Calculations on the reaction SiCl4* → SiCl3* + Cl* on Si-terminated NiSi2(111) precovered with 13.0 Si per nm² (1.15 nm² cell) with RPBE//rev-vdW-DF2 (remark: the surface itself rearranges; the saddle is mainly another motion than the bond's breaking) yield a reverse activation barrier from the separately adsorbed products of 1.84 eV.
Calculations on SiH₃Cl* → SiH₃* + Cl* on CoSi(100) (Co/Si-terminated) with 3.2 nm⁻² of preadsorbed N,N'-dimethylacetamidinate (1.56 nm² cell, Me-amd: N,N'-dimethylacetamidinate) with rev-vdW-DF2 (remark: not checked against measurements; the surface itself rearranges; the layer rearranges into a higher form than its reference, and a lower one may exist; it may split as it lands; the layer rearranges into a lower form than its reference; the layer has a lower arrangement that the search missed) yield a reaction energy (each species adsorbed separately) of -0.86 eV.
With r²SCAN ΔSCF on r²SCAN+rVV10 geometries, we obtain for a Si atom (in Cl3Si; bonded to 3 Cl, and to Pt of the surface) of reacted SiHCl3 (split into Cl3Si (on Pt) and H (on Pt)) on Pt(111) (clean surface) (adsorption density 0.94 nm⁻²) (remark: not checked against measurements; other products may be lower) a core-level Si 2p3/2 binding-energy shift (relative to Si bonded to H and 3 Cl in gaseous SiHCl3, after adding the adsorbate-free surface's work function) of -2.32 eV, an initial-state part of the Si 2p3/2 shift (relative to Si bonded to H and 3 Cl in gaseous SiHCl3, after adding the adsorbate-free surface's work function) of 0.45 eV and a final-state (screening) part of the Si 2p3/2 shift (relative to Si bonded to H and 3 Cl in gaseous SiHCl3, after adding the adsorbate-free surface's work function) of -2.77 eV.
Calculations on NH₂NH on Ir(111) with 2.5 Me-amd nm⁻² preadsorbed (1.61 nm² cell, Me-amd: N,N'-dimethylacetamidinate) with rev-vdW-DF2 yield a net Bader charge on the adsorbate of -0.19 e, a work function change on adsorption of -0.29 eV and a highest harmonic wavenumber of the adsorbate of 3320 cm-1.